Formula & Symmetry & Theory & Result \\
\hline
PdPt₄InGe (palladium platinum indium germanide) & P4/mmm & r²SCAN & (ρλ)_max (worst transport axis) 17.4 ×10⁻¹⁶ Ω m² \\
Ca4Ag2Ga & R-3m & r²SCAN & (ρλ)_max (worst transport axis) 26.8 ×10⁻¹⁶ Ω m² \\
RuIrTe₆ (ruthenium iridium telluride) & P1̄ & r²SCAN+rVV10 & (ρλ)_max (worst transport axis) 37.3 ×10⁻¹⁶ Ω m² \\
ZrPt₉Sb₂ (zirconium platinum antimonide) & P4/mmm & r²SCAN & (ρλ)_max (worst transport axis) 28.2 ×10⁻¹⁶ Ω m² \\
intermetallic Sc₅Pt₂Ga₅ & C2/m & r²SCAN & (ρλ)_max (worst transport axis) 33.3 ×10⁻¹⁶ Ω m² \\
Zr₄GeN₂ & Cmcm & r²SCAN & (ρλ)_max (worst transport axis) 32.4 ×10⁻¹⁶ Ω m² \\
SrLa2As2 & P4/mbm & r²SCAN+rVV10 & (ρλ)_max (worst transport axis) 82.4 ×10⁻¹⁶ Ω m² \\
YTiS3 & Pnma & r²SCAN & (ρλ)_max (worst transport axis) 210 ×10⁻¹⁶ Ω m²; degree of spin polarization of the current 100 % \\
ZrCrB₄ (zirconium chromium boride) & Cmmm & r²SCAN & (ρλ)_max (worst transport axis) 29.0 ×10⁻¹⁶ Ω m² \\
Sc₅Ni₂Si (scandium nickel silicide) & I4/mcm & r²SCAN & (ρλ)_max (worst transport axis) 25.7 ×10⁻¹⁶ Ω m² \\
TmCu₂Si₂ (thulium copper silicide) & I4/mmm & r²SCAN & (ρλ)_max (worst transport axis) 17.8 ×10⁻¹⁶ Ω m² \\
Ca2Ag & P-62m & r²SCAN & (ρλ)_max (worst transport axis) 21.1 ×10⁻¹⁶ Ω m² \\
LaPtCuSn2 & P4/nmm & r²SCAN & (ρλ)_max (worst transport axis) 24.1 ×10⁻¹⁶ Ω m² \\
intermetallic Sc₅Ir₄Zn & P4/mmm & r²SCAN & (ρλ)_max (worst transport axis) 26.1 ×10⁻¹⁶ Ω m² \\
Hf₃CuN (hafnium copper nitride) & Cmcm & r²SCAN & (ρλ)_max (worst transport axis) 22.6 ×10⁻¹⁶ Ω m² \\
SrRhBi & P21/m & r²SCAN+rVV10 & (ρλ)_max (worst transport axis) 251 ×10⁻¹⁶ Ω m² \\
Sc₄As₃Te & P6₃/mmc & r²SCAN & (ρλ)_max (worst transport axis) 450 ×10⁻¹⁶ Ω m² \\
NiAs-type CrSb & - & r²SCAN & (ρλ)_max (worst transport axis) 32.4 ×10⁻¹⁶ Ω m² \\
intermetallic Sc₄Ag₃Zn & P4/mmm & r²SCAN & (ρλ)_max (worst transport axis) 18.1 ×10⁻¹⁶ Ω m² \\
Ca₂NiPtO₆ (calcium nickel platinum oxide) & C2/m & r²SCAN+U & (ρλ)_max (worst transport axis) 47.5 ×10⁻¹⁶ Ω m²; degree of spin polarization of the current 99 % \\
Y₂MgN (yttrium magnesium nitride) & P6₃/mmc & r²SCAN & (ρλ)_max (worst transport axis) 520 ×10⁻¹⁶ Ω m² \\
Ta₅Ga₂C₃ (tantalum gallium carbide) & R3̄m & r²SCAN & (ρλ)_max (worst transport axis) 85.2 ×10⁻¹⁶ Ω m² \\
RhIr2Pt6 & Fmmm & r²SCAN & (ρλ)_max (worst transport axis) 5.87 ×10⁻¹⁶ Ω m²; degree of spin polarization of the current -8 % \\
CoPt2Zn & Cmmm & r²SCAN & (ρλ)_max (worst transport axis) 22.7 ×10⁻¹⁶ Ω m² \\